crystal, space group, method, result
K3Ni3GeTa3O17, P3m1, r2SCAN, calculated hydrostatic band-gap deformation potential (∂Eg/∂ ln V) -2.40 eV; pressure coefficient of the energy gap (dE_g/dp) 12.2 meV per GPa; calculated hydrostatic deformation potential of the lowest direct gap (dE_g^dir/dlnV) -1.70 eV
Cs2KOsO6, Fmm2, r2SCAN, calculated hydrostatic band-gap deformation potential (∂Eg/∂ ln V) 1.43 eV; pressure coefficient of the energy gap (dE_g/dp) -37.8 meV per GPa; calculated hydrostatic deformation potential of the lowest direct gap (dE_g^dir/dlnV) 0.73 eV; relative gain in the moments on expanding the lattice by 1% in volume 0.01 %
AlPO4, Imma, r2SCAN, calculated hydrostatic band-gap deformation potential (∂Eg/∂ ln V) -13.50 eV; pressure coefficient of the energy gap (dE_g/dp) 78.1 meV per GPa; calculated hydrostatic deformation potential of the lowest direct gap (dE_g^dir/dlnV) -13.50 eV
MnAlSi, P4/nmm, r2SCAN, calculated hydrostatic band-gap deformation potential (∂Eg/∂ ln V) 0.07 eV; pressure coefficient of the energy gap (dE_g/dp) -0.4 meV per GPa; calculated hydrostatic deformation potential of the lowest direct gap (dE_g^dir/dlnV) -1.50 eV